Simulation summary

When the (001) surface of VAl12 (Im-3) (11.3 Å film) is calculated with PBEsol+DMFT, the largest lasting moment of a d shell in the paramagnet is 0.700 μB, the largest instantaneous moment of a d shell is 2.070 μB and the mass enhancement of the quasiparticles is 1.192. When Sr substituting for Ba (site 1 of 2) in Ba3Fe2ZnO9 (P-3m1) (1 in 6) is calculated with PBEsol+DMFT, the largest lasting moment of a d shell in the paramagnet is 2.990 μB and the largest instantaneous moment of a d shell is 3.246 μB. When Cr3Sn (Pm-3n) is calculated with PBEsol+DMFT, the largest lasting moment of a d shell in the paramagnet is 0.363 μB, the largest instantaneous moment of a d shell is 2.098 μB and the mass enhancement of the quasiparticles is 1.451. We ran PBEsol+DMFT on ZrW2Cr2MoN6 (P312) and found that its largest lasting moment of a d shell in the paramagnet is 0.492 μB, its largest instantaneous moment of a d shell is 1.906 μB and its mass enhancement of the quasiparticles is 1.305. When the Li<sub>Cu</sub> defect (4-fold site) in paramelaconite (Cu<sub>4</sub>O<sub>3</sub>) (1 in every 16 substituted) is calculated with PBEsol+DMFT, the largest lasting moment of a d shell in the paramagnet is 0.811 μB and the largest instantaneous moment of a d shell is 0.941 μB. We ran PBEsol+DMFT on the As<sub>P</sub> defect in CaRuFeP<sub>2</sub> (I-4m2) (1 in every 10 substituted) and found that its largest lasting moment of a d shell in the paramagnet is 0.209 μB and its largest instantaneous moment of a d shell is 1.696 μB. We ran PBEsol+DMFT on NaFeSO<sub>4</sub>F (P-1) and found that its largest lasting moment of a d shell in the paramagnet is 3.882 μB and its largest instantaneous moment of a d shell is 3.897 μB. When Co<sub>5</sub>Ga<sub>3</sub> (Cmmm) is calculated with PBEsol+DMFT, the largest lasting moment of a d shell in the paramagnet is 1.712 μB and the largest instantaneous moment of a d shell is 1.915 μB.